Computed values

When the TcP3 (100)/AlGaN2 (010) [wurtzite (10-10)] interface is calculated with r2SCAN+rVV10 with HSE06 band edges, the hole barrier from TcP3 into AlGaN2 is 2.35 eV and the electron barrier from AlGaN2 into TcP3 is -1.08 eV.

We ran r2SCAN+rVV10 with HSE06 band edges on the barium hexafluorostannate (10-10)/tungsten trioxide (001) interface and found that its hole barrier from BaSnF6 into WO3 is -3.21 eV and its electron barrier from WO3 into BaSnF6 is 2.88 eV.

When the potassium nickel trifluoride (100)/barium magnesium tungstate (100) interface is calculated with r2SCAN+rVV10 with HSE06 band edges, the hole barrier from KNiF3 into Ba2MgWO6 is -1.29 eV and the electron barrier from Ba2MgWO6 into KNiF3 is 0.661 eV.

When P63mc GaN(10-10) on Pnma Sr2Si(001), fit 2 is calculated with r2SCAN+rVV10 with HSE06 band edges, the hole barrier from GaN into Sr2Si is -2.15 eV and the electron barrier from Sr2Si into GaN is 0.253 eV.

When the scandium nitride (100)/hexagonal gallium nitride (10-10) interface is calculated with r2SCAN+rVV10 with HSE06 band edges, the hole barrier from ScN into GaN is 1.28 eV and the electron barrier from GaN into ScN is -0.998 eV.

When the AlInAs2 (112) [zincblende (110)]/manganese(II) fluoride (100) interface is calculated with r2SCAN+rVV10 with HSE06 band edges, the hole barrier from AlInAs2 into MnF2 is 2.12 eV and the electron barrier from MnF2 into AlInAs2 is -1.30 eV.

When the SrN2O6 (110)/cuprous oxide (110) interface is calculated with r2SCAN+rVV10 with HSE06 band edges, the hole barrier from SrN2O6 into Cu2O is -4.23 eV and the electron barrier from Cu2O into SrN2O6 is -0.398 eV.

We ran r2SCAN+rVV10 with HSE06 band edges on C2/c Y2GeO5(10-1) on P42/mnm SnO2(110) and found that its hole barrier from Y2GeO5 into SnO2 is -0.323 eV and its electron barrier from SnO2 into Y2GeO5 is 2.69 eV.

We ran r2SCAN+rVV10 with HSE06 band edges on the xenon difluoride (110)/magnesium fluoride (100) interface and found that its hole barrier from XeF2 into MgF2 is 2.38 eV and its electron barrier from MgF2 into XeF2 is -3.37 eV.

When the perovskite calcium stannate (010)/K2HgO2 (001) interface is calculated with r2SCAN+rVV10 with HSE06 band edges, the hole barrier from CaSnO3 into K2HgO2 is 0.724 eV and the electron barrier from K2HgO2 into CaSnO3 is 1.64 eV.

When the barium orthoplumbate (001)/lead zirconate (001) interface is calculated with r2SCAN+rVV10 with HSE06 band edges, the hole barrier from Ba2PbO4 into PbZrO3 is -0.712 eV and the electron barrier from PbZrO3 into Ba2PbO4 is -1.84 eV.

We ran r2SCAN+rVV10 with HSE06 band edges on the calcium cyanamide (01-12)/lead sulfide (110) interface and found that its hole barrier from CaCN2 into PbS is -1.30 eV and its electron barrier from PbS into CaCN2 is 3.11 eV.